HSE06 predicts that NbTiC2 (R-3m) (remark: doubtful: it includes the strain energy of another functional's geometry) has an E_form of -0.89 eV atom⁻¹. r2SCAN predicts that RhYTe (F-43m) (remark: without LO-TO splitting) has a highest optical phonon frequency at Γ of 184 cm-1. optB88-vdW predicts that Bi4SOSe2Cl4 (Cm) (remark: doubtful: it includes the strain energy of another functional's geometry) has an E_form of -0.87 eV atom⁻¹. HSE06 predicts that Zn2HgMgSe4 (P3m1) (on the lattice of MgHgZn2S4) has a computed lowest direct bandgap of 1.762 eV. PBEsol predicts that Ga5PAs4 (I-4m2) (+1.6% biaxial strain in the (001) plane) has an atomic volume of 22.5 Å³/atom. r2SCAN gives AlBNP (P3m1) (at 5 GPa) a volumetric change of -2.644 %. SevenNet-l3i5 (machine-learned potential) predicts that AuCuLa10 (I4/mmm) (remark: doubtful: it relaxed to a cell whose proportions differ from the given one's by over 8%) has a speed of sound (shear waves, polycrystal) of 1.078 km/s and a Debye temperature from elastic constants of 112.3 K. r2SCAN predicts that CuRbSeTe2 (C2/c) (on the lattice of RbAuSeTe2) has an average distance from each atom to its closest neighbor of 2.775 Å and a mean bond length between the Cu site and its 2 nearest neighbours of 2.514 Å. AM05 predicts that GaPSSe3 (P1) has an atomic volume of 25.8 Å³/atom. HSE06 predicts that CdZnSeTe (P3m1) (-4.5% biaxial strain in the (0001) plane, other dimensions held) has a computed lowest direct bandgap of 1.056 eV, an energy difference ΔE with respect to the unstrained lattice of 43.15 meV/atom and an average in-plane stress (σxx + σyy)/2 (tensile > 0) of -5.825 GPa. r2SCAN gives TeO2 (Fdd2) (remark: doubtful: two programs disagree under PBEsol) a unit-cell edge length a of 8.206 Å. r²SCAN+D4 gives Bi2La2O4SeS (Pm) (remark: doubtful) a directional harmonic mean hole mass ⟨1/mh*⟩⁻¹ of 1.483 m₀.